First-principles data

When neutral v_As in Ga2AlP2As in P3m1, trigonal (24-atom supercell) is calculated with PBE (remark: doubtful: the moment doesn't fit the electron count, so bands are partly filled on this k-mesh), the calculated largest eigenvalue gap in the neighborhood of the Fermi level is 0.556 eV and the calculated E_LUMO − E_HOMO is 0.000 eV. Measurements on Mg0.5Zn0.5O (alloy) find a band gap of 4.5 eV (film). We ran HSE06@PBE on neutral v_O in MgZnO2 in R-3m, rhombohedral (28-atom supercell) and found that its calculated largest eigenvalue gap in the neighborhood of the Fermi level is 3.370 eV and its calculated E_LUMO − E_HOMO is 3.370 eV. When Sn2SiGeO8 in Immm, orthorhombic is calculated with PBEsol0, the calculated largest eigenvalue gap in the neighborhood of the Fermi level is 3.579 eV and the calculated E_LUMO − E_HOMO is 3.579 eV. We ran PBE on N_O (next to 2 Al and 2 Y) in YAlO3 in R32, rhombohedral (with 16.7% nitrogen) and found that its calculated largest eigenvalue gap in the neighborhood of the Fermi level is 2.668 eV and its calculated E_LUMO − E_HOMO is 0.448 eV.